Computed values

AgPdS4 (P2/c) was studied in r2SCAN, where its intraband plasma frequency equals 2.37 eV, its v_F,rms equals 2.56 ×10⁵ m/s, its resistivity–mean free path product (ρλ) equals 24.9 ×10⁻¹⁶ Ω m², its minimum plasma frequency equals 1.70 eV, its plasma frequency along the direction where it is highest equals 2.90 eV and its product of resistivity and electron mean free path along the most favourable axis equals 18.6 ×10⁻¹⁶ Ω m².
Sr2Mo2O5N (Pmmm) was studied in r2SCAN+U, where its intraband plasma frequency equals 3.38 eV, its v_F,rms equals 5.27 ×10⁵ m/s, its resistivity–mean free path product (ρλ) equals 23.2 ×10⁻¹⁶ Ω m², its minimum plasma frequency equals 0.19 eV, its plasma frequency along the direction where it is highest equals 4.64 eV and its product of resistivity and electron mean free path along the most favourable axis equals 13.6 ×10⁻¹⁶ Ω m².